DFT results

Formula & System & Functional & Remark & Result \\
\hline
the reaction IrO(EtCp)* → Ir(EtCp)* + O* on Ir(111) & - & harmonic transition-state theory on RPBE//rev-vdW-DF2 & - & log10 of the forward rate constant in s⁻¹ (200 °C) 12.9; log10 of the forward rate constant in s⁻¹ (300 °C) 13.1; log10 of the forward rate constant in s⁻¹ (400 °C) 13.1; log10 of the backward rate constant in s⁻¹ (300 °C, per site at unit coverages) 6.0 \\
ferroelectric Pca2_1 Hf$_{0.5}$Zr$_{0.5}$O$_{2}$(111) film sandwiched between Ru(0001) electrodes under short-circuit conditions & 6 cation planes thick, ordered alloy, hcp Ru strained to fit the film, abrupt single-domain model, polarization counted from cubic fluorite, with 1/2 O added and 1/2 H added for each outermost cation at its top interface, polarized toward the top interface & r2SCAN+rVV10 & not checked against measurements; the film became distorted at an interface & out-of-plane electric field in the film (negative if it opposes the polarization) 4.3 MV/cm \\